compound  symmetry  functional  remark  mixing enthalpy with respect to I4mm MnAlSi and I4mm MnAlGe [meV atom⁻¹]
Mn3Al3Si2Ge  Fmm2, No. 42  TPSSh  doubtful: it includes the strain energy of another functional's geometry  8.281